Calculations on CsCl-type LaSb [Pm-3m] with vdW-DF-cx yield a DOS near EF (about ±0.2 eV) of 0.905 states/eV per atom and an average Fermi velocity of 3.421 10⁵ m/s. Calculations on LaPtSn [F-43m] with DFT-PBEsol yield a DOS near EF (about ±0.2 eV) of 1.851 states/eV per atom and an average Fermi velocity of 1.728 10⁵ m/s. With DFT-r2SCAN, we obtain for ordered Mg0.2Cd0.4Hg0.4S [C2/m] a DOS near EF (about ±0.2 eV) of 0.135 states/eV per atom. With r2SCAN+SOC, we obtain for In2BiTe [P4/mmm] (in the unit cell of In2BiSe) a DOS near EF (about ±0.2 eV) of 0.340 states/eV per atom and an average Fermi velocity of 9.409 10⁵ m/s.